First-principles data

VMn4Al3 (P4/mmm) | r²SCAN | elastic constant C11: 126 GPa | elastic constant C12: 76.0 GPa | elastic constant C13: 73.1 GPa | elastic constant C33: 142 GPa | elastic constant C44: 114 GPa | elastic constant C66: 112 GPa
BaMgAgAs2 (I-4m2) | r²SCAN | elastic constant C11: 98.9 GPa | elastic constant C12: 24.1 GPa | elastic constant C13: 40.1 GPa | elastic constant C33: 52.7 GPa | elastic constant C44: 22.9 GPa | elastic constant C66: 22.6 GPa
RbHIF7 (P-1) | r²SCAN | elastic constant C45: 0.3 GPa | elastic constant C46: 0.9 GPa | elastic constant C56: -1.1 GPa
Cu2MgSiTeSe3 (Cm) | r²SCAN | elastic constant C11: 103 GPa | elastic constant C12: 34.8 GPa | elastic constant C13: 49.1 GPa | elastic constant C22: 106 GPa | elastic constant C23: 52.0 GPa | elastic constant C33: 77.8 GPa
BaYMg4 (F-43m) | r²SCAN | elastic constant C11: 52.1 GPa | elastic constant C12: 21.8 GPa | elastic constant C44: 25.3 GPa
Dy2Zn(SO4)2(TeO3)2 (P-1) | r²SCAN | elastic constant C45: 4.7 GPa | elastic constant C46: -3.0 GPa | elastic constant C56: 7.9 GPa
V3WMo8 (Immm) | r²SCAN | elastic constant C11: 401 GPa | elastic constant C12: 219 GPa | elastic constant C13: 157 GPa | elastic constant C22: 401 GPa | elastic constant C23: 156 GPa | elastic constant C33: 467 GPa
CaAg2O4 (I4_1/a) | r²SCAN | elastic constant C11: 165 GPa | elastic constant C12: 64.5 GPa | elastic constant C13: 76.7 GPa | elastic constant C33: 261 GPa | elastic constant C44: 48.8 GPa | elastic constant C66: 40.0 GPa